Computed values

Q: What does r2SCAN give for CaMgC₃ (space group Pmn2₁)?
A: The hole eff. mass (directional harmonic avg.) is 1.196 m0, the GH is 29.80 GPa, the E_Hill is 79.08 GPa, the Poisson's ratio (Voigt–Reuss–Hill average) is 0.327, the isotropic aggregate VP is 7.119 km s⁻¹ and the transverse sound velocity vt of the polycrystalline aggregate is 3.610 km s⁻¹.